Calculated properties

calcium hexafluorosilicate (R-3, no. 148)
functional: DFT-r2SCAN
density: 2.80 g cm⁻³
E_compound − E_competing phases: -65 meV atom⁻¹
E_coh: 5.27 eV per atom
lab value: CaSiF6 (phase not stated): density = 2.66 g/cm³ (291 K)

TlPdF3 (Fd-3m, no. 227)
functional: DFT-r2SCAN
current spin polarization along the optimal direction: 0.0 %
maximum altermagnetic spin splitting: 0.00 eV
mean altermagnetic spin-splitting energy ⟨ΔE⟩: 0.000 eV
E(lowest non-altermagnetic order) − E(lowest altermagnetic order): 0.0 meV per magnetic atom